First-principles data

substitutional N at the O site in a-InGaZnO with In:Ga:Zn = 10:1:1, oxygen position formerly bound to one zinc (2.03 Å) and three indium atoms (2.13, 2.16, 2.37 Å) by HSE (remark: a learned potential made the glass; not checked against measurements, and a related check on crystals missed; one site in one model; includes a lasting rearrangement of the glass) => transition level above valence band (+1/-1) 1.57 eV
α-alumina, H_i–La_Al pair, charge state -1, C1 symmetry by r²SCAN => mean distance from H to 2 Al neighbours (for the defect's H, 80-site cell, one k-point) 1.703 Å, net spin moment 0 μB
amorphous phase of In-Ga-Zn-O with 1:3:6 cation stoichiometry, Ga atom (with a share of the trapped electrons; neighbours O at 1.82, 1.85 and 1.91 Å; nearest metal Zn at 2.59 Å; 1.65 Å from the defect) at an O vacancy (charge 0; the missing O was bonded to 2 Ga and 2 Zn; nearest metals Ga at 1.4 Å, Ga at 1.6 Å, Zn at 2.1 Å, Zn at 2.5 Å and Zn at 3.3 Å) by LAK on r2SCAN geometries (remark: such values missed their lab check; a learned potential made the glass) => quadrupole coupling C_Q of ⁷¹Ga 15.7 MHz, field-gradient asymmetry η 0.20
adsorbate-free W (110) facet, Ru atom (bonded to 7 C, and to 3 W of the surface) of intact adsorbed (2,4-dimethylpentadienyl)(ethylcyclopentadienyl)ruthenium, areal coverage of 0.88 per square nanometer by RPBE ΔSCF on r2SCAN+rVV10 geometries (remark: not checked against measurements; partly dissociated, with a bond stretched by over 18%; less sure for a transition metal in a compound) => core-level Ru 3d5/2 binding-energy shift (relative to Ru bonded to 10 C in gaseous Ru(EtCp)(dmpd), after adding the adsorbate-free surface's work function) -0.77 eV
amorphous SiO2 surface with an OH density of 4.1 nm⁻², reaction Ru(chd)(CO)3 → Ru(chd)(CO)2* + CO (Ru(chd)(CO)3 = tricarbonyl(1,3-cyclohexadiene)ruthenium) at a full inhibitor layer of butylphosphonic acid (bound by BuPO3H2 + OH* → PC4H10O3* + H2O; 3.4 per nm²), supercell area 1.45 nm², p_gas = 10 Pa by transition-state theory on HSE06-D3(BJ)//r2SCAN+rVV10 (remark: not checked against measurements; from a constrained structure, not a true saddle; one patch of a glass that a learned potential made; the final products' energy is unknown; the slab has a lower form; with estimated vibrations) => log10 of the net rate per site in s⁻¹, ignoring competing reactions (150 °C) -45.3, log10 of the net rate per site in s⁻¹, ignoring competing reactions (250 °C) -36.7, log10 of the net rate per site in s⁻¹, ignoring competing reactions (350 °C) -30.8
the gas-phase dissociative electron attachment e⁻ + RhCl2(OH) → RhCl2⁻ + OH by CCSD(T)//ωB97X-D3(BJ) (remark: not checked against measurements; some of this molecule's thresholds have a large triples correction; a ground state's spin is unsure) => thermochemical threshold energy at 0 K -1.08 eV
bare m-WO3(001) surface, ordered monolayer of the thiol C10H5F17S (R-SH → RS* + H*, R = 1H,1H,2H,2H-perfluorodecyl, H* on a surface anion), surface density 3.69 molecules per nm², 2 in each cell by BEEF-vdW on rev-vdW-DF2 geometries (remark: this kind of calculation missed its lab check; such changes were mostly too negative; protons moved, so the layer isn't quite the equation's product) => change in work function on coating (the step in the vacuum level, with no band bending) -0.42 eV
Heusler Ni2HfGa, DFT-r2SCAN optimised crystal structure by LAK => product ρλ of resistivity and mean free path (constant mean free path) 10.9 ×10⁻¹⁶ Ω m²
bare, unpassivated NiSi(010) (space group No. 62, Pnma setting, b shortest), surface Ni atom (bonded to 4 Si, and to C and Al of the adsorbate; 0.3 Å above the adsorbate-free surface's top heavy atom) beside intact adsorbed AlMe3, areal coverage of 0.89 per square nanometer by RPBE ΔSCF on r2SCAN+rVV10 geometries (remark: its lab check passed, but had no case like this; the thin slab distorts; the surface is metastable, as it has a lower form; its calibration, in a metal, may not carry over; at best metastable, as a reacted form is lower) => core-level Ni 2p3/2 binding energy (from the Fermi level, calibrated to one measured line) 853.15 eV
CoSi2(111) without adsorbates, its outer trilayer consisting of one Co plane between two Si planes, surface Co atom (bonded to 7 Si, and to 2 C of the adsorbate; 0.2 Å below the adsorbate-free surface's top heavy atom) beside intact adsorbed hexafluoroacetylacetone (enol), areal coverage of 0.91 per square nanometer by PBEsol ΔSCF on r2SCAN+rVV10 geometries (remark: its lab check passed, but had no case like this; its calibration, in a metal, may not carry over) => core-level Co 2p3/2 binding energy (from the Fermi level, calibrated to one measured line) 778.74 eV
amorphous phase of In-Ga-Zn-O with 1:2:1 cation stoichiometry, O atom (bonded to 3 Ga; 2.92 Å from the defect) at an O vacancy (charge +2; the missing O was bonded to 3 Ga; nearest metals Ga at 2.0 Å, Ga at 2.1 Å, Ga at 2.2 Å, Zn at 2.7 Å and Zn at 3.1 Å) by HSE06 on r2SCAN geometries (remark: such values missed their lab check; a learned potential made the glass) => quadrupole coupling C_Q of ¹⁷O 6.07 MHz
a-InGaZnO4 (low density, 5.24 g/cc), Zn atom (neighbours O at 1.92, 1.95 and 2.34 Å; H at 1.64 Å; nearest metal Zn at 2.64 Å; 1.64 Å from the defect) at interstitial H (charge -1; as H on metal; nearest metals Zn at 1.6 Å, Zn at 1.8 Å, Zn at 3.3 Å, Ga at 3.4 Å and Ga at 3.7 Å) by r2SCAN ΔSCF (remark: not checked against measurements; a learned potential made the glass; usually not the lowest form at this charge; without the cell's charged background, about 0.2 eV higher per unit of positive charge) => core-level Zn 2p binding-energy shift (relative to its element's mean in the defect-free film) 0.31 eV
AlHCl adsorbed on Rh(111) by rev-vdW-DF2 (remark: a bond is so stretched that an adsorbate may be little more than its pieces; some starts fell apart, so it may be short-lived) => shortest bond from adsorbate Al to surface Rh 2.43 Å, shortest bond from adsorbate H to surface Rh 1.61 Å, Al-Cl bond length within the adsorbate 2.10 Å
chlorine interstitial in a-In2O3, three-coordinate chloride site when q = -1, r(In–Cl) = 2.58, 2.60 and 2.96 Å, E_C − E_F = 0, ½Cl2 reference state by HISS (remark: a learned potential made the glass; not checked against measurements; one site in one model) => formation energy (charge -1) -0.61 eV
F in-diffusion at Si-terminated C54 TiSi2(111), axes a < b < c, 1.5 F atoms/nm², from its most stable site on the surface to that up to 2.15 Å deep by rev-vdW-DF2 + harmonic transition-state theory (remark: not checked against measurements; the clean surface is partly reconstructed) => log10 of the rate constant in s⁻¹ (200 °C) -19.4, log10 of the rate constant in s⁻¹ (300 °C) -13.9, log10 of the rate constant in s⁻¹ (400 °C) -10.0
4H-silicon carbide, point defect W_i, 4H polytype, charge +1, spin 1/2, about C3v symmetry, nucleus: Si with 4 C at 1.86 to 1.89 Å, 4.93 Å from the atom with the most spin, mean of 3 alike by HSE => net spin on the atom (in its Voronoi cell) 0.003 electrons, net p spin on the atom (in its PAW sphere) 0.001 electrons
Ga_W in a-W2N, site average by r²SCAN (remark: not checked against measurements; a learned potential made the glass; some hops end in hardly any well; only 1 site gave a value; sites were chosen for an easy hop of the host's atom) => barrier to hop into a neighbouring W vacancy 2.01 eV, activation energy of the vacancy hop relative to W's own (barrier difference less binding) -0.92 eV
RuAl (Pm-3m), step along [011] on the Al-ended (100) surface, unreconstructed, one layer high, from the vicinal (6 -1 1) surface with terraces 12.6 Å wide, second lowest-energy edge termination in PBEsol at midway chemical potentials, whose least coordinated atom is Al with 4 neighbours, with 1 more Al atom per period than the crystal and its terraces would have, mean over the Al atoms with 9 neighbours within 3.09 Å by GGA-PBEsol => outward displacement from the bulk site (normal to the vicinal surface) -0.16 Å, mean change in its bond lengths from the bulk -2.2 %
full-Heusler YPd2Pb, DFT-r2SCAN optimised crystal structure by r2SCAN + SOC + Boltzmann transport with a constant mean free path (remark: not checked against measurements; the lattice has imaginary phonons at 295 K in one or more functionals) => transverse orbital magnetoresistance Δρ/ρ (averaged over three axes, with field times mean free path at 100 T nm) 1.4 %, transverse orbital magnetoresistance Δρ/ρ (averaged over three axes, with field times mean free path at 1000 T nm) 43 %, longitudinal orbital magnetoresistance Δρ/ρ (averaged over three axes, with field times mean free path at 100 T nm) 1.2 %, longitudinal orbital magnetoresistance Δρ/ρ (averaged over three axes, with field times mean free path at 1000 T nm) 28 %
amorphous In-Ga oxide (In:Ga = 1:1), In atom (with a share of the trapped electrons; neighbours O at 2.11, 2.20, 2.27 and 2.41 Å; nearest metal In at 2.93 Å; 3.32 Å from the defect) at interstitial H (charge -1; as a hydroxyl; nearest metals Ga at 2.5 Å, In at 2.6 Å, Ga at 2.8 Å, In at 3.2 Å and In at 3.3 Å) by r²SCAN (remark: not checked against measurements; a learned potential made the glass; metals trap two of the electrons, and in HSE06 such forms are almost never as stable as charge +1; without the cell's charged background, about 0.2 eV higher per unit of positive charge; with the core hole its sign may differ) => initial-state In 1s binding-energy shift (relative to its element's mean in the defect-free film) 0.31 eV, initial-state In 1s binding-energy shift (relative to the same atom without the defect) 0.40 eV
cubic scandium oxide (Ia-3, no. 206), point defect N_O, lowest-energy configuration for each charge state by HSE (remark: not checked against measurements) => change in formation energy at a hydrostatic volume change of -1.5% (charge -1, Fermi level at the valence band top) 56 meV, change in formation energy at a hydrostatic volume change of +1.5% (charge -1, Fermi level at the valence band top) -55 meV, change in formation energy at -2% biaxial strain in the (001) plane in the most favourable orientation (charge -1, Fermi level at the valence band top) 5 meV, change in formation energy at +2% biaxial strain in the (001) plane in the most favourable orientation (charge -1, Fermi level at the valence band top) -188 meV, change in formation energy at -1% strain under uniaxial stress along [110] in the most favourable orientation (charge -1, Fermi level at the valence band top) -6 meV, change in formation energy at +1% strain under uniaxial stress along [110] in the most favourable orientation (charge -1, Fermi level at the valence band top) -42 meV
aniline/Pd(111) adsorption system with a clean substrate surface, molecular adsorption, coverage 0.95 nm⁻² by r2SCAN+rVV10 => shortest bond from adsorbate C to surface Pd 2.17 Å, largest change in C-C bond length on adsorption 0.063 Å, largest change in C-N bond length on adsorption -0.019 Å
otherwise H-covered Si(001)-2×1, band of the antisymmetric Si-H stretch of SiH2 bonded to Cl and Si (one mode per cell) at the reacting site after the step SiH2Cl2(g) → SiH2Cl* + Cl* (at the two atoms of one dimer (bare Si and bare Si)), 2.4 nm² cell by r2SCAN+rVV10 (remark: not checked against measurements; this method's intensities are noisy on Si and Ge, and weak ones by twofold or more; the product may have lower forms) => infrared intensity (per cell, field normal to the surface) 2.7 km/mol
single iridium adatom on an unsupported perfect monolayer of h-BN by RPBE on r2SCAN+rVV10 geometries (remark: not checked against measurements; assumes that the spin changes freely) => barrier to pass through the sheet from where it lands 5.00 eV